crystal & symmetry & system & functional & remark & surface energy [J/m2] \\
\hline
CdS$_2$Zn (11$\bar{2}$0) surface & P3m1, #156 & slab thickness = 7.9 Å & PBE+D3 & doubtful: it includes the strain energy of another functional's geometry & 0.51 \\
CaH$_4$Pb (1 0 0) surface & Pmn2$_1$, #31 & slab thickness = 7.2 Å & DFT-PBE & doubtful: it includes the strain energy of another functional's geometry & 0.23 \\
CuAl2-type RhZr$_2$ (1 0 1) surface & - & slab thickness = 8.4 Å & WC & doubtful: it includes the strain energy of another functional's geometry & 2.06 \\
MoN$_2$Ti (10$\bar{1}$0) surface & P$\bar{3}$m1, #164 & slab thickness = 7.3 Å & DFT (LDA) & - & 2.51 \\
CuMg (1 1 0) surface & P4mm, #99 & slab thickness = 4.4 Å & DFT (r2SCAN) & doubtful: it includes the strain energy of another functional's geometry & 0.99 \\
CdNa$_2$Pb (1 1 0) surface & F$\bar{4}$3m, #216 & slab thickness = 8.0 Å & PET-OMat-S (machine-learned potential) & - & 0.29 \\
tetragonal OSZr (1 0 0) surface & P4/nmm, #129 & slab thickness = 3.6 Å & DFT (LDA) & doubtful: it includes the strain energy of another functional's geometry & 0.95 \\
BaClSb (0 1 0) surface & Cc, #9 & slab thickness = 5.3 Å & PET-OMAD-S (machine-learned potential) & doubtful: the cells may differ in a second way, such as a distortion that only some of them made, so their differences needn't come from the stated change & -0.08 \\
thortveitite (Sc2Si2O7) & C2/m & (110) surface, 10.1 Å film & DFT (LDA) & doubtful: it includes the strain energy of another functional's geometry & 1.17 \\
rhombohedral perovskite GaLaO$_3$ (11$\bar{2}$0) surface & - & slab thickness = 5.5 Å & revPBE+D3(BJ) & doubtful: it includes the strain energy of another functional's geometry & 1.52 \\
Ca3SSe2 & P-6m2 & (11-20) surface, 8.2 Å film & DFT-PBE & - & 0.68 \\
MoSi$_8$W$_3$ (0 1 0) surface & Cmmm, #65 & slab thickness = 11.8 Å & DFT-PBE & - & 2.44 \\